According to HSE06 ΔSCF on r2SCAN+rVV10 geometries, a surface O atom (bonded to Si, and to In of the adsorbate; 0.5 Å below the adsorbate-free surface's top heavy atom; one of 2 alike) beside the adsorbed product of the step O-H* + (O)2InMe* → (O)3In* + CH4 (earlier: InMe3 binds at O-H and loses Me as CH4, then the grafted group loses Me as CH4 to another O-H) on amorphous SiO₂ with 4.1 OH groups/nm² (coverage 0.69 per nm²) (remark: its lab check passed, but had no case like this; one small patch, and a learned potential made the glass; the surface is metastable, as it has a lower form; the product may have lower forms) has an E_B(O 1s) (adsorbate-free surface E_vac = 0, calibrated to one experimental line) of 537.27 eV and an oxygen 1s core-electron binding energy shift (ΔCEBE) from the same level in the substrate of -0.89 eV.